- TS for B hopping inward at the tetragonal WSi2(112) surface with Si termination, 1.2 boron atoms nm⁻², on the path linking the energetically preferred surface and subsurface (to 2.15 Å depth) positions: rev-vdW-DF2 smaller of the two boron normal-mode frequencies transverse to the reaction path with the host immobilized 187 cm^-1, upper transverse-mode frequency of boron in the rigid-lattice approximation 661 cm^-1
- the transition state for diffusion of B into the Si-terminated hexagonal MoSi2(10-11) surface, 1.4 B atoms/nm², between its most stable site up to 2.15 Å deep and that 2.15 to 4.3 Å deep: rev-vdW-DF2 (remark: the saddle leads to a state with a displaced host atom) smaller of the two boron normal-mode frequencies transverse to the reaction path with the host immobilized 554 cm^-1, upper transverse-mode frequency of boron in the rigid-lattice approximation 559 cm^-1
- the transition state for diffusion of B into the stepped Ru(10-15) surface, 1.0 B atoms/nm², between its most stable site on the surface and that up to 2.15 Å deep: rev-vdW-DF2 (remark: the highest saddle may be that of a move along the surface; the saddle leads to a state with a displaced host atom) smaller of the two boron normal-mode frequencies transverse to the reaction path with the host immobilized 278 cm^-1, upper transverse-mode frequency of boron in the rigid-lattice approximation 682 cm^-1
- single B atom inserted into amorphous Ta36Si14N50, in one cell, at the most stable site, with nearby atoms Si 2.05, Si 2.15, Ta 2.29, Ta 2.44, Ta 2.59, Ta 2.63, Ta 2.69, Ta 2.92 Å away: r²SCAN (remark: a learned potential made the glass) ν_min of the three B modes (host fixed) 369 cm^-1, rigid-host ν_vib(B) for the middle of the three modes 494 cm^-1, B vibrational frequency (frozen host, highest of three modes) 648 cm^-1